{"compound": "hydroxylated (101) face of α-cristobalite SiO2 with 4.9 OH nm⁻² present as single silanols", "system": "band of the Si-O stretch of OH bonded to Si (mixed with the bend of OH bonded to Si; motion of the slab's own bonds; the lower in wavenumber of 2 such; 2 modes per cell) at the reacting site after the step O-HfBr3* + H2O → O-HfBr2(OH)* + HBr (earlier: HfBr4 binds at O-H and loses Br as HBr), 1.6 nm² cell", "method": "r2SCAN+rVV10", "remark": "such values missed their lab check in r2SCAN+rVV10; the product may have lower forms", "harmonic wavenumber of the band's lowest mode [cm-1]": 890, "harmonic wavenumber of the band's highest mode [cm-1]": 912, "harmonic wavenumber (as seen by a field normal to the surface) [cm-1]": 906, "harmonic wavenumber (as seen by a field parallel to the surface) [cm-1]": 895}